Computed values

Task: estimate the HSE03 result for a substitutional Cd impurity at the Sc site (Cd_Sc) (site 3 of 3) in scandium indium gallium nitride Sc₃In₂GaN₆ (Pm, monoclinic) (site fraction 1/12).
Answer: calculated widest gap near the Fermi level 1.607 eV, calculated gap between filled and empty levels 0.000 eV, net spin moment of the cell 1 μB and largest spin moment on one atom 0.138 μB